ordered ReS1.5Se0.5 (space group P3m1)
functional: LDA
remark: doubtful: it includes the strain energy of another functional's geometry
energy of formation: -0.37 eV per atom

Mo3ReS8 (space group P-6m2), -4.5% uniaxial strain along [1-100], other dimensions held
functional: GFN1-xTB (tight binding)
remark: doubtful: it relaxed to a cell whose proportions differ from the given one's by over 8%
density of states within about 0.4 eV of the Fermi level: 0.218 states/eV per atom
energy relative to the unstrained cell: 16.32 meV/atom
uniaxial stress, positive in tension: -6.715 GPa

MgTiAgTl (space group F-43m), lattice parameters set to MgHfAgTl values
functional: r2SCAN
remark: doubtful; without LO-TO splitting
top optical phonon: 195 cm⁻¹

Cd3SSe2 (space group Cm), -1% uniaxial strain along [001]
functional: PBEsol
mean electron mass: 0.07 electron masses

CdAlS2Cl (space group P2/m), pressurized to 1.5 GPa
functional: r2SCAN
lattice constant a: 4.253 Å
lattice constant b: 3.432 Å
lattice constant c: 7.740 Å
density: 3.577 g/cm³
mean distance to the nearest neighbour: 2.430 Å
shortest distance from S to its first shell of neighbours: 2.302 Å

FePt2Ni5 (space group P4/mmm), biaxial ε_∥ = +1.5%, (001) plane
functional: EAM (force field)
volume: 11.6 Å³ per atom

Ti3Si3N8 (space group Pm)
functional: PBE
remark: doubtful: it includes the strain energy of another functional's geometry
energy of formation: -1.14 eV per atom

Sr2RuNbO6 (space group P4/mmm), biaxial ε_∥ = +1%, (001) plane
functional: MACE-MPA-0 (machine-learned potential)
energy relative to the unstrained cell: 2.258 meV/atom
mean in-plane stress, positive in tension: 2.675 GPa

zinc-blende GeC (space group F-43m), +3% biaxial strain in the (001) plane, other dimensions held
functional: PBEsol
calculated band gap: 1.24 eV

MoS2, 2D sheet, isotropic in-plane strain of +4%
functional: REBO (force field)
energy relative to the unstrained cell: 53.87 meV/atom
mean in-plane stress, positive in tension: 6.898 N/m

ordered Ge1.5Si1.5C (space group Pmm2), biaxial ε_∥ = +2.4%, (001) plane
functional: PBEsol
remark: doubtful
energy relative to the unstrained cell: 9.806 meV/atom

PbSi3C3Sn (space group P3m1), on the lattice of GeSi3C3Sn
functional: LAK
density of states within about 0.4 eV of the Fermi level: 0.197 states/eV per atom